Computed values

crystal	symmetry	case	method	remark	result
PbCdSSe	#160	ε_biax = +1.5% in the (0001) plane	vdW-DF-C09	-	volume per atom 24.8 A^3/atom
2H-MoTe2	#194	+2% strain along [11-20], no Poisson relaxation	r2SCAN+rVV10	-	mean NN distance 2.723 angstrom; shortest Mo–X distance (X in the first shell) 2.723 angstrom; distance from molybdenum to the furthest atom in its first coordination sphere 2.736 angstrom
Ba4Se3S	Pm-3m	-	MACE-MPA-0 (machine-learned potential)	-	bulk modulus K 42 GPa
CaPbHf2O6	#99	-	DFT (PBE)	doubtful	directionally averaged hole effective mass (harmonic mean) 1.570 m_e
InWAs3	#167	at the lattice parameters of LaWAs3	DFT (PBEsol)	-	electronic density of states near the Fermi level (within about 0.2 eV) 0.634 states/eV per atom
PtSe2	-	2D form, uniaxial strain εyy = -1.2%, y in-plane and ⊥ shortest lattice vector	PET-OMat-S (machine-learned potential)	-	strain energy Es 0.982 meV atom⁻¹; σ2D (uniaxial, tensile positive) -0.649 N/m
Cu4AuAgSn4	#6	at the lattice parameters of Pd4AuAgSn4	DFT-LDA	-	calculated energy gap 0.00 eV
CdCoO2	#26	(100)-layered antiferromagnetic order	PBE+U	doubtful: it includes the strain energy of another functional's geometry	energy relative to the ferromagnetically initialized state -23.02 meV per Co atom